Q: What does r2SCAN+rVV10 give for Zn2AlO2(AsO4) in P21/m?
A: The ρ_calc is 5.29 g/cc, the signed distance to the hull of all other phases (positive above) is 55 meV atom⁻¹ and the E_coh is 4.72 eV/atom.

Q: What does r2SCAN+U give for Ag2NiCrF7 weberite?
A: The ρ_calc is 5.32 g/cc and the signed distance to the hull of all other phases (positive above) is 9 meV atom⁻¹.

Task: estimate the r2SCAN+rVV10 result for SnVO3F in C2/m.
Answer: ρ_calc 6.13 g/cc, signed distance to the hull of all other phases (positive above) 189 meV atom⁻¹ and E_coh 5.27 eV/atom

Q: What does DFT-r2SCAN give for Mn2Pd in Cmmm?
A: The ρ_calc is 8.10 g/cc, the signed distance to the hull of all other phases (positive above) is 8 meV atom⁻¹, the E_coh is 3.87 eV/atom and the density of states at the Fermi level is 0.43 per eV per atom.

Q: What does DFT-r2SCAN give for BaTa3Zn5 in I4/mmm?
A: The ρ_calc is 9.33 g/cc, the signed distance to the hull of all other phases (positive above) is 95 meV atom⁻¹, the E_coh is 3.78 eV/atom and the density of states at the Fermi level is 0.64 per eV per atom.

Task: estimate the r2SCAN+rVV10 result for NdPd3H4 in P-421m.
Answer: ρ_calc 9.02 g/cc, signed distance to the hull of all other phases (positive above) 10 meV atom⁻¹ and density of states at the Fermi level 0.02 per eV per atom

Task: estimate the DFT-r2SCAN result for CaMo3P in R-3m.
Answer: ρ_calc 6.31 g/cc, signed distance to the hull of all other phases (positive above) 126 meV atom⁻¹, E_coh 4.89 eV/atom and density of states at the Fermi level 0.53 per eV per atom

Q: What does r2SCAN+rVV10 give for Fe4S3 in P63?
A: The ρ_calc is 4.42 g/cc, the signed distance to the hull of all other phases (positive above) is 72 meV atom⁻¹ and the E_coh is 4.52 eV/atom.

Task: estimate the DFT-r2SCAN result for tetragonal perovskite BiCoO3.
Answer: ρ_calc 8.00 g/cc, signed distance to the hull of all other phases (positive above) 45 meV atom⁻¹ and E_coh 4.37 eV/atom

Q: What does DFT-r2SCAN give for Cu2Ni2Fe5O12 in C2/m?
A: The ρ_calc is 5.54 g/cc, the signed distance to the hull of all other phases (positive above) is 31 meV atom⁻¹ and the E_coh is 4.92 eV/atom.

Task: estimate the DFT-r2SCAN result for BaTi3Ga5 in C2/m.
Answer: ρ_calc 5.94 g/cc, E_coh 3.85 eV/atom and density of states at the Fermi level 0.509 per eV per atom

Task: estimate the DFT-r2SCAN result for MgBeO2 in I-42d.
Answer: ρ_calc 3.00 g/cc, signed distance to the hull of all other phases (positive above) 150 meV atom⁻¹ and E_coh 5.62 eV/atom

Task: estimate the DFT-r2SCAN result for Co2Pd5AlS2 in I4/mmm.
Answer: ρ_calc 8.75 g/cc, signed distance to the hull of all other phases (positive above) 117 meV atom⁻¹, E_coh 4.31 eV/atom and density of states at the Fermi level 0.36 per eV per atom

Task: estimate the DFT-r2SCAN result for U4Co4ZnAl in P4/m.
Answer: ρ_calc 12.41 g/cc, signed distance to the hull of all other phases (positive above) 120 meV atom⁻¹, E_coh 4.67 eV/atom and density of states at the Fermi level 1.00 per eV per atom

Task: estimate the r2SCAN+rVV10 result for Pt2Se in P21/m.
Answer: ρ_calc 14.25 g/cc, signed distance to the hull of all other phases (positive above) 82 meV atom⁻¹, E_coh 5.17 eV/atom and density of states at the Fermi level 0.77 per eV per atom

Task: estimate the DFT-r2SCAN result for ZnBeBPN4 in I-4.
Answer: ρ_calc 4.41 g/cc, signed distance to the hull of all other phases (positive above) 123 meV atom⁻¹ and E_coh 5.12 eV/atom